First-principles data

According to rev-vdW-DF2, an ordered monolayer of the carboxylic acid C8H8O2 (R-COOH → RCOO* + ½ H2, R = benzyl) on Cu(111) (clean surface) (3.64 molecules per nm², 1 per cell) (remark: this kind of calculation missed its lab check) has a z<sub>max</sub>(molecules) − z<sub>max</sub>(uncoated surface), excluding H atoms of 6.7 Å.

According to HSE06 on r²SCAN geometries, a Ga atom (bonded to 4 O; 2.87 Å from the defect) at interstitial H (charge -1; as a hydroxyl; nearest metals Zn at 2.4 Å, Zn at 2.5 Å, In at 2.6 Å, Ga at 2.9 Å and Ga at 3.3 Å) in amorphous indium gallium zinc oxide with an atomic ratio of In:Ga:Zn = 2:3:1 (remark: such values missed their lab check; a learned potential made the glass; metals trap two of the electrons, and in HSE06 such forms are almost never as stable as charge +1; includes a lasting rearrangement of the glass) has a gallium-71 quadrupolar coupling C_Q of 20.1 MHz.

According to rev-vdW-DF2//r²SCAN+rVV10, hexafluorobutadiene adsorbed on GaN(0001), with NH2 on three in four of the top Ga atoms and NH3 on the rest (coverage 0.95 per nm², intact) (remark: not checked against measurements; the slab has an unscreened polarization field; at best metastable, as a reacted form is lower in r2SCAN+rVV10) has an adsorption energy, negative when adsorption is favourable of -0.35 eV.

According to r²SCAN+rVV10, a Si dangling bond (backed by three Si, a centre of the Pb family) near the interface of Si<sub>4</sub>O<sub>5</sub>N<sub>2</sub> on a Si(001) substrate (0.9 Å into the Si from interface 1, total charge 0, reaction: Si• + HF → Si-F + H) (remark: one path at one site in one model; not checked against measurements) has a reaction energy at infinite separation of reactants and products of 0.64 eV.

At the r2SCAN level, an O atom (bonded to 3 Ga; 3.04 Å from the defect) at an O vacancy holding one H (charge +1; as H on metal; the missing O was bonded to 1 In and 3 Ga; nearest metals Ga at 1.9 Å, Ga at 2.1 Å, Ga at 2.5 Å, In at 2.5 Å and Ga at 3.2 Å) in amorphous In-Ga-Zn oxide (In:Ga:Zn = 1:4:1) (remark: such values missed their lab check; a learned potential made the glass) shows a ¹⁷O QCC (C_Q) of 6.15 MHz and an EFG asymmetry parameter η of 0.12.

According to r²SCAN+rVV10, the reaction O-WF5* + MeOH → O-WF4(OMe)* + HF (co-reactant's ligand exchange; following O-H* + WF6 → O-WF5* + HF; the grafted W is bonded to one O of the surface) on α-cristobalite SiO<sub>2</sub>(101) surface with 4.9 single silanol groups/nm² (1.63 nm² cell) has a lower limit of the transition-state imaginary vibrational frequency of 449 cm⁻¹.

According to r²SCAN+rVV10//rev-vdW-DF2, CHCHCH(ads) → C<sub>2</sub>H<sub>2</sub>(ads) + CH(ads) on Ni<sub>2</sub>Al<sub>3</sub>(10-11) with Al termination (remark: not checked against measurements) has a reaction energy with each species adsorbed separately of -0.83 eV.

At the r2SCAN level, polar orthorhombic (Pca21) Hf0.5Zr0.5O2 with Y on 9.38% of the cation sites and V on 9.38% of the cation sites (stress-free, one quasi-random Hf13Zr13Y3V3O64 cell, uniform polarization reversal with oxygen crossing the cation planes, through Pbcm) (remark: not checked against measurements; the polar phase is strongly distorted) shows a transition-state energy for polarization switching, relative to the initial polar state of 127.6 meV per formula unit, a relative energy of the reversed state (initial state = 0, dopants not redistributed) of 13.9 meV per formula unit and a spontaneous polarization P<sub>s</sub> (half the switched charge along c) of 84.2 μC/cm².